First-principles data

monoclinic ZrO₂ (P2₁/c, no. 14), N incorporated on the O sublattice paired with Nb incorporated on the Zr sublattice, charge +1, spin 1/2, on the O site with 3 Zr at a mean 2.09 Å, about C1 symmetry, nucleus: Zr with 6 O at 2.03 to 2.27 Å and 1 N at 2.25 Å, 2.25 Å from the atom with the most spin by DD-PBE0 on HSE06 geometries (remark: not checked against measurements; this charge is never the stable one) => e²qQ/h (⁹¹Zr) -26.7 MHz